DFT results

| Compound | Method | Remark | Result |
|---|---|---|---|
| NaSbO3/PbZr0.25Ge0.75O3 on CaZr0.5Ge0.5O3(001) | a dielectric-dependent hybrid with spin–orbit coupling | this method failed a lab check: barrier for electrons | conduction band step from the first layer to the second layer 1.33 eV |
| GeSn (Sn content 12.5%)–Si0.625Ge0.25Sn0.125 heterointerface grown on Ge0.9Sn0.1(110) | HSE06 with spin–orbit coupling | - | conduction band step from the first layer to the second layer 0.0899 eV; valence band step from the second layer to the first layer 0.399 eV; calculated bandgap of the first layer 0.295 eV; calculated bandgap of the second layer 0.784 eV |
| In0.1875Ga0.8125As0.25Sb0.75–In0.4375Al0.25Ga0.3125As0.1875Sb0.8125 heterointerface grown on GaSb(001) | HSE06 with spin–orbit coupling | - | conduction band step from the first layer to the second layer 0.267 eV; valence band step from the second layer to the first layer 0.0320 eV; calculated bandgap of the first layer 0.313 eV; calculated bandgap of the second layer 0.612 eV |
| In0.625Ga0.375As0.6875P0.3125–In0.9375Ga0.0625As0.1875P0.8125 heterointerface grown on InP(001) | HSE06 with spin–orbit coupling | - | conduction band step from the first layer to the second layer 0.149 eV; valence band step from the second layer to the first layer 0.233 eV; calculated bandgap of the first layer 0.810 eV; calculated bandgap of the second layer 1.19 eV |